compound & space group & method & remark & result \\
\hline
V3O4 & Cmmm & r²SCAN+U & the magnetic order is undecided & maximum magnetic moment on an individual atom 1.86 Bohr magnetons; saturation magnetic polarisation J_s 0.00 T; abs(P(E_F)) 0.0 %; energy advantage of parallel spin alignment over the best alternative arrangement -135 meV per magnetic atom \\
CrFeBr6 & Fdd2 & r²SCAN+rVV10 & - & maximum magnetic moment on an individual atom 3.91 Bohr magnetons; saturation magnetic polarisation J_s 0.11 T; energy advantage of parallel spin alignment over the best alternative arrangement -29 meV per magnetic atom \\
CuNa2SiO4 & Pc & r²SCAN & the magnetic order is undecided & maximum magnetic moment on an individual atom 0.68 Bohr magnetons; saturation magnetic polarisation J_s 0.12 T; energy advantage of parallel spin alignment over the best alternative arrangement 1 meV per magnetic atom \\
Cs2AgCuF6 & Fm-3m & HSE & - & maximum magnetic moment on an individual atom 1.25 Bohr magnetons; saturation magnetic polarisation J_s 0.00 T; energy advantage of parallel spin alignment over the best alternative arrangement -10 meV per magnetic atom \\
NiCsO2 & Cmce & PBE+U & - & maximum magnetic moment on an individual atom 1.76 Bohr magnetons; saturation magnetic polarisation J_s 0.00 T; energy advantage of parallel spin alignment over the best alternative arrangement -141 meV per magnetic atom \\
Mn2TeO6 & Pmn21 & GGA-PBE & - & maximum magnetic moment on an individual atom 2.23 Bohr magnetons; saturation magnetic polarisation J_s 0.00 T; energy advantage of parallel spin alignment over the best alternative arrangement -20 meV per magnetic atom \\
VS & Cmcm & r²SCAN & - & maximum magnetic moment on an individual atom 2.23 Bohr magnetons; saturation magnetic polarisation J_s 0.00 T; energy advantage of parallel spin alignment over the best alternative arrangement -344.1 meV per magnetic atom \\
TiNbSi & I4/mmm & r²SCAN & the magnetic order is undecided & maximum magnetic moment on an individual atom 0.37 Bohr magnetons; saturation magnetic polarisation J_s 0.12 T; abs(P(E_F)) 30 %; energy advantage of parallel spin alignment over the best alternative arrangement 0.0 meV per magnetic atom \\
VBrF & R-3m & r²SCAN+rVV10 & - & maximum magnetic moment on an individual atom 2.32 Bohr magnetons; saturation magnetic polarisation J_s 0.00 T; energy advantage of parallel spin alignment over the best alternative arrangement -28 meV per magnetic atom \\
NiRhF7 & C2221 & r²SCAN+U & - & maximum magnetic moment on an individual atom 1.76 Bohr magnetons; saturation magnetic polarisation J_s 0.00 T; energy advantage of parallel spin alignment over the best alternative arrangement -7 meV per magnetic atom \\
WVCrO6 & P-31c & GGA-PBE & - & maximum magnetic moment on an individual atom 2.50 Bohr magnetons; saturation magnetic polarisation J_s 0.62 T; abs(P(E_F)) 100 %; energy advantage of parallel spin alignment over the best alternative arrangement 7 meV per magnetic atom \\
CoCuKSe2 & Cccm & GGA-PBE & - & maximum magnetic moment on an individual atom 1.99 Bohr magnetons; saturation magnetic polarisation J_s 0.00 T; abs(P(E_F)) 0.0 %; energy advantage of parallel spin alignment over the best alternative arrangement -24 meV per magnetic atom \\
NpPS & P2_1/m & r²SCAN & - & maximum magnetic moment on an individual atom 3.56 Bohr magnetons; abs(P(E_F)) 56 % \\
Mn2Fe2Zn & P4/nmm & r²SCAN & - & maximum magnetic moment on an individual atom 3.64 Bohr magnetons; saturation magnetic polarisation J_s 0.00 T; abs(P(E_F)) 0.0 %; energy advantage of parallel spin alignment over the best alternative arrangement -100 meV per magnetic atom \\
Cd5V2TiB4 & P-6m2 & r²SCAN & - & maximum magnetic moment on an individual atom 0.57 Bohr magnetons; saturation magnetic polarisation J_s 0.09 T; abs(P(E_F)) 15 %; energy advantage of parallel spin alignment over the best alternative arrangement 3 meV per magnetic atom \\
Fe2CuKO4 & P-3m1 & r²SCAN+U & - & maximum magnetic moment on an individual atom 4.01 Bohr magnetons; saturation magnetic polarisation J_s 0.00 T; energy advantage of parallel spin alignment over the best alternative arrangement -3 meV per magnetic atom \\